Simulation summary

reduced-density amorphous InGaZnO4 (ρ = 5.24 g cm⁻³), Ga atom (bonded to 4 O; 3.68 Å from the defect) at an O vacancy holding one H (charge -1; as H on metal; the missing O was bonded to 1 In, 1 Ga and 1 Zn; nearest metals Zn at 1.6 Å, Ga at 2.1 Å, In at 2.7 Å, In at 3.6 Å and In at 3.7 Å) by LAK on r2SCAN geometries (remark: such values missed their lab check; a learned potential made the glass; metals trap two of the electrons, and in HSE06 such forms are almost never as stable as charge +1; includes a lasting rearrangement of the glass) -> quadrupole coupling C_Q of ⁷¹Ga 13.6 MHz